| formula | symmetry | functional | remark | result |
|---|---|---|---|---|
| the reaction MoO(N(CH3)2)* → Mo(N(CH3)2)* + O* on Mo(111) | - | optB88-vdW//rev-vdW-DF2 | this method puts whole depositions too far uphill | reaction energy (each species adsorbed separately) 0.30 eV |
| NiAs-type PtBi | P63/mmc | r2SCAN + Boltzmann transport with electron-phonon scattering | this method missed its lab check | phonon-limited resistivity at 295 K (along a) 10.2 μΩ cm; phonon-limited resistivity at 295 K (along c) 15.0 μΩ cm; phonon-limited resistivity at 295 K (from the conductivity's mean over directions) 11.4 μΩ cm; electron mean free path at 295 K, as ρλ over the phonon-limited resistivity 8.65 nm |